Hg on Si's site in 4H-SiC in P63mc (on the hexagonal site of Si, net spin 3 μB at charge +1 and 2 μB at charge 0) was studied in DFT-HSE06 (remark: such values missed their lab check), where its relaxation energy (charge +1, from the geometry of charge 0) equals 0.26 eV, its Huang Rhys factor (charge +1, from the geometry of charge 0) equals 5.8, its effective phonon energy (charge +1, along the +1/0 configuration coordinate) equals 34 meV, its relaxation energy (charge 0, from the geometry of charge +1) equals 0.28 eV, its Huang Rhys factor (charge 0, from the geometry of charge +1) equals 5.9 and its effective phonon energy (charge 0, along the +1/0 configuration coordinate) equals 37 meV. Within DD-r²SCAN, a substitutional arsenic impurity at the gallium site (As_Ga) in GaN (net spin 0 μB at charge +2 and 1 μB at charge +1) (remark: one charge is never the lowest (negative U); from an extrapolated curve; such values missed their lab check) is found to have a relaxation energy (charge +1, from the geometry of charge +2) of 1.08 eV and a Huang Rhys factor (charge +1, from the geometry of charge +2) of 25. A substitutional yttrium impurity at the hafnium site (Y_Hf) in HfO2 in Pca2_1 (net spin 2 μB at charge +1 and 1 μB at charge 0) was studied in DFT-r2SCAN (remark: the same atoms are lower as another defect; one charge would lose its carrier to a band; from an extrapolated curve; such values missed their lab check), where its relaxation energy (charge +1, from the geometry of charge 0) equals 0.58 eV and its Huang Rhys factor (charge +1, from the geometry of charge 0) equals 18. Within DFT-r2SCAN, a substitutional gold impurity at the silicon site (Au_Si) in alpha-quartz SiO2 (net spin 1 μB at charge 0 and 0 μB at charge -1) (remark: such values missed their lab check) is found to have a relaxation energy (charge 0, from the geometry of charge -1) of 0.77 eV, a Huang Rhys factor (charge 0, from the geometry of charge -1) of 19, an effective phonon energy (charge 0, along the 0/-1 configuration coordinate) of 27 meV, a relaxation energy (charge -1, from the geometry of charge 0) of 0.91 eV, a Huang Rhys factor (charge -1, from the geometry of charge 0) of 22 and an effective phonon energy (charge -1, along the 0/-1 configuration coordinate) of 30 meV. Within HISS, a substitutional nitrogen impurity at the oxygen site (N_O) in InGaZnO4 in P2/m (with its cations ordered, on the O site with 2 Ga + 2 Zn neighbours at a mean 2.03 Å, net spin 1 μB at charge 0 and 0 μB at charge -1) (remark: such values missed their lab check) is found to have a relaxation energy (charge 0, from the geometry of charge -1) of 1.27 eV, a Huang Rhys factor (charge 0, from the geometry of charge -1) of 43, an effective phonon energy (charge 0, along the 0/-1 configuration coordinate) of 25 meV, a relaxation energy (charge -1, from the geometry of charge 0) of 1.34 eV, a Huang Rhys factor (charge -1, from the geometry of charge 0) of 41 and an effective phonon energy (charge -1, along the 0/-1 configuration coordinate) of 29 meV. Within DFT-r2SCAN, a substitutional cadmium impurity at the silicon site (Cd_Si) in β-Si3N4 (net spin 1 μB at charge -1 and 0 μB at charge -2) (remark: from an extrapolated curve; such values missed their lab check) is found to have a relaxation energy (charge -1, from the geometry of charge -2) of 0.47 eV and a Huang Rhys factor (charge -1, from the geometry of charge -2) of 6.9. A complex of selenium at a substitutional site and antimony at a substitutional site (Se_Si–Sb_Si) in Si (net spin 0 μB at charge +1 and 1 μB at charge 0) was studied in DFT-r2SCAN (remark: it has rearranged away from the named sites; depends on the cell's size; such values missed their lab check), where its relaxation energy (charge +1, from the geometry of charge 0) equals 0.04 eV, its Huang Rhys factor (charge +1, from the geometry of charge 0) equals 2.0, its effective phonon energy (charge +1, along the +1/0 configuration coordinate) equals 20 meV, its relaxation energy (charge 0, from the geometry of charge +1) equals 0.03 eV, its Huang Rhys factor (charge 0, from the geometry of charge +1) equals 1.8 and its effective phonon energy (charge 0, along the +1/0 configuration coordinate) equals 19 meV. A complex of an aluminum vacancy defect and a substitutional yttrium impurity at the aluminum site (Vac_Al–Y_Al) in AlN (net spin 2 μB at charge +1 and 3 μB at charge 0, in a metastable form at charge +1) was studied in DFT-HSE06 (remark: the same atoms are lower as another defect; may be a broken-symmetry spin state; the spin is unsure; such values missed their lab check), where its relaxation energy (charge +1, from the geometry of charge 0) equals 0.75 eV, its Huang Rhys factor (charge +1, from the geometry of charge 0) equals 17, its effective phonon energy (charge +1, along the +1/0 configuration coordinate) equals 36 meV, its relaxation energy (charge 0, from the geometry of charge +1) equals 0.54 eV, its Huang Rhys factor (charge 0, from the geometry of charge +1) equals 12 and its effective phonon energy (charge 0, along the +1/0 configuration coordinate) equals 33 meV.